Computed values

amorphous HfO2 with 6.7 OH per nm², reaction O-H* + Hf(MeCp)2Me2 → O-Hf(MeCp)Me2* + MeCpH (Hf(MeCp)2Me2 = dimethylbis(methylcyclopentadienyl)hafnium) at a full inhibitor layer of (dimethylamino)trimethylsilane (bound by SiMe3(NMe2) + H* → SiC3H9* + C2H7N; 2.5 per nm²), less one molecule per cell,, 1.19 nm² cell, gas at 10 Pa by transition-state theory on ωB97M-V//r2SCAN+rVV10 (remark: not checked against measurements; one patch of a glass that a learned potential made; with estimated vibrations) -> log10 of the rate constant of the reaction from the adsorbed state in s⁻¹ (250 °C) -15.8
bare Mo(110), reaction MoO2Cl2 → MoO2Cl* + Cl* at a full inhibitor layer of hexafluoroacetylacetone (enol) (bound by Hhfac → C5HO2F6* + ½ H2; 2.6 per nm²), 1.54 nm² cell, gas at 10 Pa by transition-state theory on optB88-vdW//r2SCAN+rVV10 (remark: not checked against measurements; from a constrained structure, not a true saddle; the top may be a constrained point on the way into the layer; with estimated vibrations) -> log10 of the rate constant of the reaction from the adsorbed state in s⁻¹ (400 °C) -4.8